Calculated properties

TiMo2GaC2 (P6_3/mmc)
functional: hybrid DFT (HSE06)
heat of formation: -0.5 eV atom⁻¹

Ca3Mg2Cu2As4 (P-3m1)
functional: vdW-DF3-opt1
computed bandgap: 0.3 eV

BaRh3B2 (P6/mmm)
functional: TM
remark: doubtful: it includes the strain energy of another functional's geometry
heat of formation: -0.4 eV atom⁻¹

AgAl5 (C2/m)
functional: DFT (PBEsol)
average volume per atom: 16 Å³ per atom

SrZn3 (R-3m)
functional: hybrid DFT (HSE06)
remark: doubtful: it includes the strain energy of another functional's geometry
heat of formation: -0.2 eV atom⁻¹

NaCsTa2S4 (P-3m1)
functional: hybrid DFT (HSE06)
density of states N(E) averaged over approximately EF ± 0.2 eV: 0.055 states/eV per atom

CoPtGe2Si2 (R-3m)
functional: hybrid DFT (HSE06)
heat of formation: -0.3 eV atom⁻¹

vanadium aluminum carbide (R-3m), using the Ti2AlC cell parameters
functional: r²SCAN+SOC
density of states N(E) averaged over approximately EF ± 0.2 eV: 0.889 states/eV per atom
⟨vF⟩: 2.386 10⁵ m/s